We ran DFT-r2SCAN on B_Si at a Si dangling-bond site backed by three C atoms near the SiO₂/4H-SiC{0001} interface (in the 4H-SiC, 0.8 Å away from interface 1 with SiO₂, Si face (0001)) (remark: one site in one model; shallow levels aren't counted) and found that its stable charge across the gap of 4H-SiC is 0.00 e.